Calculated properties

1. orthorhombic YMgInS$_4$ (#74), Zr substituting for Y (Zr$_{Y}$): DD-RSH-CAM (remark: further charges may be stable) (+/0) charge transition level above the VBM 2.20 eV, donor ionization energy (+/0) 0.02 eV